DFT results

We ran r2SCAN+D4 on Ca₂SCl₂ [R-3m, rhombohedral] and found that its hole conductivity effective mass (directional harmonic mean) is 1.048 mₑ.
We ran vdW-DF3-opt2 on Ca₅ZnO₆ [C2/m, monoclinic] and found that its hole conductivity effective mass (directional harmonic mean) is 1.129 mₑ.
We ran r²SCAN on Fe4Si5Ge3 [C2] and found that its hole conductivity effective mass (directional harmonic mean) is 0.266 mₑ, its Hill-averaged shear modulus G_H is 76.41 GPa, its polycrystalline Young's modulus (Hill) is 193.9 GPa, its mixing enthalpy with respect to P42/mnm FeGe₂ and P42/mnm FeSi₂ is 16.32 meV/atom, its Poisson's ratio (Voigt–Reuss–Hill average) is 0.269 and its longitudinal acoustic velocity (polycrystalline average) is 6.763 km/s.
When LuScTa₂O₈ [P2, monoclinic] is calculated with LMBJ (remark: doubtful), the hole conductivity effective mass (directional harmonic mean) is 2.563 mₑ.
We ran LDA on In6TeSeF14 [Cm] (remark: doubtful) and found that its hole conductivity effective mass (directional harmonic mean) is 3.006 mₑ.
When a two-dimensional structure of PdTeO₃ [P2₁/m, monoclinic] (1 layer) is calculated with r2SCAN+rVV10, the hole conductivity effective mass (directional harmonic mean) is 1.692 mₑ.
When Ir₄Bi₃AsS₄ [R3, rhombohedral] is calculated with r²SCAN, the hole conductivity effective mass (directional harmonic mean) is 0.437 mₑ, the Hill-averaged shear modulus G_H is 85.39 GPa, the polycrystalline Young's modulus (Hill) is 213.6 GPa, the mixing enthalpy with respect to P213 IrBiS and P213 IrAsS is 45.08 meV/atom, the Poisson's ratio (Voigt–Reuss–Hill average) is 0.251 and the longitudinal acoustic velocity (polycrystalline average) is 4.691 km/s.
We ran GGA-PBEsol on SrSbAsO₆ [P312, trigonal] (remark: doubtful) and found that its hole conductivity effective mass (directional harmonic mean) is 4.158 mₑ.